Simulation summary

At the HSE03 level, a monoclinic Ni3Te2Se4(010) slab (C2/m, #12) (thickness t = 7.3 Å) (remark: doubtful: it includes the strain energy of another functional's geometry) shows a surface formation energy of 0.51 J m-2.

At the HSEsol+SOC level, rhombohedral Zn2In2O5 (R3m, #160) shows a theoretical lowest direct bandgap of 2.357 eV.

At the DFT-HSE06 level, a slab cut parallel to the (111) plane of IrRh3 (~11 Å thick, outermost Ir replaced by Co) shows a theoretical band-gap energy of 0.00 eV.

At the DFT-HSE06 level, an alpha-TeO2(100) slab (P41212, #92) (thickness t = 12.1 Å) shows a mean nearest-neighbor separation of 1.855 Å, a geometric slab thickness excluding atomic radii of 11.54 Å and a closest atom–atom distance of 1.791 Å.